DFT results

evGW0 predicts that Al2SnO5 [No. 63] has a calculated VBM–CBM gap of 6.49 eV.

r2SCAN meta-GGA gives PmNiSi3 [I4mm] (remark: 4f levels left out) a calculated VBM–CBM gap of 0.00 eV.

GW (G0W0 from r2SCAN) predicts that Ga36PN35 [No. 156] (start: r²SCAN) has a calculated VBM–CBM gap of 3.12 eV.

r2SCANh predicts that Mg8Ga15AlSi8As32 [No. 82] has a calculated VBM–CBM gap of 1.71 eV.

HSE06 hybrid DFT gives K2WO4 [No. 12] a calculated VBM–CBM gap of 6.26 eV.

r2SCAN meta-GGA gives cubic perovskite KPaO3 a calculated VBM–CBM gap of 3.43 eV.

HSE06 hybrid DFT predicts that Pb3CdSe4 [No. 166] has a calculated VBM–CBM gap of 0.93 eV.

HSE06 hybrid DFT predicts that AgZnGaTe3 [No. 122] has a calculated VBM–CBM gap of 1.38 eV.